DFT results

a bilayer of boron phosphide on WSSe (Se-W-S from the bottom) with its upper layer shifted 5/6 of the cell's long diagonal from AbA Ab stacking (sites lettered from the bottom, anions in capitals, strained to a common lattice, AbA Bc is at 1/3) was studied in r2SCAN+rVV10 (remark: not checked against measurements), where its energy referenced to the AbA Bc stacking configuration equals 37.98 meV per unit cell, its interlayer separation measured between the facing planes of atoms equals 3.650 Å and its potential step (top vacuum minus bottom vacuum) equals -625.8 mV.